DFT results

According to DFT (PBE), WMo (Cmme) (-1.5% biaxial strain in the (001) plane) has a volume of 15.8 Å³ per atom.

According to DFT (PBEsol), Ag1 In2 Na1 S4 (C2/m, No. 12) (P = 1 GPa) has a volume of 19.8 Å³ per atom.

At the DFT (PBEsol) level, B3 Ca3 Li1 Mg1 N6 (R-3m, No. 166) ((0001)-plane biaxial strain: +2.4%) shows a volume of 12.2 Å³ per atom.

According to DFT (PBE), ordered Sn0.75Si0.25O2 (Cmmm, No. 65) ((100)-plane biaxial strain: +1%) has a volume of 11.5 Å³ per atom.

At the PET-OMat-S (machine-learned potential) level, ordered Ta0.5Nb0.5Ru3 (P4/mmm, No. 123) ((100)-plane biaxial strain: +1.5%) shows a volume of 15.0 Å³ per atom.

According to PBE+U, MnFe2Ta2O8 (C2/c) has a volume of 12.1 Å³ per atom.

At the DFT (PBEsol) level, TiOHCl (Pmm2) (-1.6% biaxial strain in the (001) plane) shows a volume of 11.7 Å³ per atom.

According to DFT (PBEsol), ordered Mg0.4Zn0.6O (Cm, No. 8) has a volume of 11.9 Å³ per atom.

According to DFT (PBEsol), Pb1 Se2 Sn1 (R-3m, No. 166) (P = 8 GPa) has a volume of 24.4 Å³ per atom.

According to DFT (PBE), Cu1 Li1 O6 Os2 (R32, No. 155) has a volume of 10.4 Å³ per atom.

At the PET-MAD-S 1.6 (machine-learned potential) level, Ga4 N3 P1 (P-43m, No. 215) shows a volume of 13.4 Å³ per atom.

At the MACE-MPA-0+D3(BJ) (machine-learned potential) level, Al1 B1 N2 (P-6m2, No. 187) shows a volume of 11.3 Å³ per atom.